First-principles data

[hybrid DFT (HSE06)] H2FePO5 (C2/c), N substituting for O (next to 2 H), 3.33% N (remark: not the ground state): lattice constant a = 6.690 Å, lattice constant b = 7.856 Å, lattice constant c = 7.430 Å, mean distance from the doped site to its 2 nearest neighbours = 1.039 Å, change in volume per atom = 0.068 %
[r²SCAN+rVV10] WRu3CoSi5 (P4mm, No. 99): volume = 12.2 Å³/atom
[DFT (PBEsol)] Ga7P2As4Sb (R3m, No. 160), Si_{Ga} (site 3 of 7), 1/21 substitution (remark: doubtful: it relaxed to a cell whose proportions differ from the given one's by over 8%): substitution energy = 0.97 eV
[DFT (r2SCAN)] La3ScNi8 (Cm, No. 8), V_{La}^{0} (next to 4 La and 12 Ni), supercell size: 36 atoms: mean outward shift of the defect site's first shell of neighbours = -0.080 Å, largest shift of a host atom = 0.646 Å
[HISS] WSi2C3 (Imm2), (010) surface, 14.3 Å film: work function = 5.48 eV
[DFT (r2SCAN)] Ba2GaAl4Si3 (P-4m2), neutral Ga-on-Al antisite (site 2 of 3), 30-atom cell: density of states within about 0.4 eV of the Fermi level = 0.323 states/eV per atom
[DFT (r2SCAN)] (010) CsMgTlTe2 surface (C2/m, No. 12), 9.4-Å-thick slab: ionization energy = 4.45 eV
[DFT-LDA] La3Ag2Zn (P4/mmm) (remark: doubtful: it includes the strain energy of another functional's geometry): formation energy = -0.21 eV/atom
[DFT-LDA] (100) HfAgZn surface (P4/nmm, No. 129), 7.8-Å-thick slab: work function = 4.13 eV
[HSE06+D3(BJ)] La2PbI2 (P-3m1, No. 164), two-dimensional crystal, number of layers: 3: electron affinity = 4.07 eV
[PET-OMat-S (machine-learned potential)] In4Ga2P3As3 (P-4m2), neutral In-on-As antisite (next to 4 Ga), 24-atom cell, from the pure elements: formation energy = 2.14 eV
[DFT (r2SCAN)] (100) Au4AgSn surface (C2/m, No. 12), 9.6-Å-thick slab: work function = 4.82 eV